Simulation summary

At the rev-vdW-DF2 level, the band of the bend of OH bonded to Si (mixed with the Si-O stretch of OH bonded to Si; the higher in wavenumber of 2 such; one mode per cell) at the reacting site before the step O-H* + O-SiCl3* → (O)2SiCl2* + HCl (earlier: SiCl4 binds at O-H and loses Cl as HCl) on a-SiO₂ with 4.1 surface OH sites per nm² (computational cell 1.5 nm² in area) (remark: such values missed their lab check in r2SCAN+rVV10; one small patch, and a learned potential made the glass) shows a wave number (harmonic) of 1034 cm-1.